MnPbF6 [P-1], on the lattice of MnSnF6; HSE06; net magnetization 0.00 Bohr magnetons per atom
InGeP [P6_3mc], (11-20) biaxial strain, ε = -1.5%; PBEsol; lattice strain perpendicular to the (11-20) planes 1.768 %
V5RhZn2 [P-4m2]; PBEsol; near-Fermi-level density of states (DOS, window half-width ≈ 0.2 eV) 1.251 states/eV per atom
Rb4BeAsP [P1]; PBEsol; incompressibility 16 GPa
NiCu4Al2 [R-3m]; EAM (force field) (remark: doubtful: it relaxed to a cell whose proportions differ from the given one's by over 8%); cell volume per atom 13.1 Å³ per atom
ordered In0.4Al0.6P [R3m], (0001) biaxial strain, ε = -1%; TPSS; directionally averaged hole effective mass (harmonic mean) 0.331 m₀
YTlSe2 [R-3m], in the ScTlSe2 lattice; r2SCAN; c33 111.5 GPa; c44 41.39 GPa; Poisson's ratio from the Hill-averaged bulk and shear moduli 0.285; polycrystalline longitudinal elastic wave velocity v_l 3.906 km/s; polycrystalline transverse sound velocity 2.141 km/s; elastic Debye temperature θ_D 239.2 K
Sr2SiGeH12 [R-3m]; SOGGA; computed minimum vertical band gap 2.124 eV
Bi3SbSeTe5 [R3m], (0001) biaxial strain, ε = +1%; HSE06+D3; computed minimum vertical band gap 0.703 eV; ΔE vs. the undeformed cell 1.469 meV/atom; mean in-plane stress (negative in compression) 0.719 GPa
Ag2Cu4Pt [Imm2]; PBEsol; cell volume per atom 13.5 Å³ per atom
TaNbI6Br2 [C2]; MN12-SX; computed minimum vertical band gap 1.085 eV
Na2Nb2Se3S [P3m1]; LDA; cell volume per atom 19.0 Å³ per atom
LaV2O6 [C2/m], (010) biaxial strain, ε = +3%; vdW-DF; computed band-gap energy 0.00 eV
GaAlSe3 [Cmc2_1]; HSE06+D3(BJ); computed band-gap energy 2.62 eV
BaPbAl4S8 [P422], (100) biaxial strain, ε = -1.5%; AM05; computed band-gap energy 3.09 eV
Zr4InGaC2 [R-3m]; vdW-DF3-opt2; near-Fermi-level density of states (DOS, window half-width ≈ 0.2 eV) 0.343 states/eV per atom
ZrAg3 [P4/nmm]; LDA (remark: doubtful: it includes the strain energy of another functional's geometry); ΔH_f -0.01 eV/atom
Ti4Se3S [C2], on the lattice of Zr4Se3S; r2SCAN; mean nearest-neighbour distance 2.684 angstrom; avg. NN distance at the Ti site (6 neighbors) 2.721 angstrom
Ag4Ga4Se7Te [P3m1], in the In4Ga4Se7Te lattice; rev-vdW-DF2; near-Fermi-level density of states (DOS, window half-width ≈ 0.4 eV) 0.702 states/eV per atom
Nb2Mn3Rh [P63/mmc]; r2SCAN; ΔH_f -0.03 eV/atom
GdGa2 [P6/mmm]; PBEsol; cell length a 4.188 angstrom; lattice parameter c 4.072 angstrom; crystal density 7.967 g/cm3; mean nearest-neighbour distance 2.665 angstrom; minimum distance from Ga to its nearest neighbors 2.418 angstrom; first-shell Ga bond distance (max.) 2.418 angstrom; vs experimental value: a = 4.223, c = 4.137 Å (AlB2 type)
NbCr3Al2C2 [P3m1]; r2SCAN; ΔH_f -0.17 eV/atom
Nb3W4Mo [I4/mmm], under 2.5 GPa pressure; r2SCAN; cell length a 4.522 angstrom; lattice parameter c 25.65 angstrom; crystal density 14.06 g/cm3; mean nearest-neighbour distance 2.765 angstrom; minimum distance from Nb to its nearest neighbors 2.754 angstrom; first-shell Nb bond distance (max.) 2.791 angstrom
FeCo2Ni [I-4m2]; HISS (remark: doubtful: the run may have ended in a false, metastable or unconverged electronic or spin state); near-Fermi-level density of states (DOS, window half-width ≈ 0.2 eV) 0.423 states/eV per atom; spin polarization near E_F -56.65 %; maximum atom-resolved spin moment 3.264 μB
Hg2Ge2SeO [P2_1/m]; PBEsol; median ħω of optical transitions 1.770 eV
L12 PdCu3; PBEsol; c44 88.24 GPa; Poisson's ratio from the Hill-averaged bulk and shear moduli 0.354; polycrystalline longitudinal elastic wave velocity v_l 5.024 km/s; polycrystalline transverse sound velocity 2.386 km/s; elastic Debye temperature θ_D 347.2 K; vs experimental value: PdCu3 (disordered fcc (A1), Fm-3m): Debye temperature 323 K (calorimetric)
WGeO4 [Pnna]; PBEsol; cell volume per atom 13.1 Å³ per atom
Mn4Ni5 [I4/mmm]; WC (remark: not the ground state); near-Fermi-level density of states (DOS, window half-width ≈ 0.2 eV) 1.060 states/eV per atom; spin polarization near E_F 5.86 %; maximum atom-resolved spin moment 3.339 μB
S [P3221], +1.5% uniaxial strain along [0001]; RS-DDH; computed band-gap energy 3.58 eV; vs experimental value: unstrained S (native sulfur, Fddd): band gap 2.6 eV (approximate)
Ti3Co2Al3 [P-62m]; r2SCAN+rVV10; cell volume per atom 14.4 Å³ per atom
Y4Ag2ZnGa [R-3m]; r2SCAN+rVV10; near-Fermi-level density of states (DOS, window half-width ≈ 0.2 eV) 0.640 states/eV per atom
silver aluminum disulfide (AgAlS2) [R3m]; SCAN; directionally averaged hole effective mass (harmonic mean) 0.653 m₀; median ħω of optical transitions 6.326 eV